Crystal	Space group	System	Functional	Bulk elastic modulus [GPa]	lab value
ordered Si0.5Ge0.5	P3m1, #156	-	LDA	85	-
Pb4SnSe5	I4/mmm	-	PET-OMAD-S (machine-learned potential)	48	-
RbSb2	Fd-3m, #227	at the lattice parameters of KSb2	PET-OMAD-S (machine-learned potential)	40	-
NaSbSe2	R-3m, #166	at the lattice parameters of NaAsSe2	PBEsol	65	-
alpha-Al	-	-	PBE	79	bulk modulus 72.2 GPa (300 K)
InBSb2	P3m1, #156	-	PBEsol	57	-
GaAlNSb	Pmm2	-	PET-MAD-S 1.6 (machine-learned potential)	83	-
cubic Rb2KCrF6	-	at the lattice parameters of Rb2AgCrF6	PBE	52	-
rock-salt SnTe	Fm-3m	-	PBE	40	bulk modulus 45.7 GPa (cubic, single crystal, 80 K, from single-crystal elastic constants)
Cu2InScO4	P-3m1, #164	-	PBE	128	-
Ga6AlSb7	Imm2	-	MACE-MPA-0 (machine-learned potential)	50	-
ordered In0.5Ga0.5S	R3m, #160	-	PBE+D3(BJ)	32	-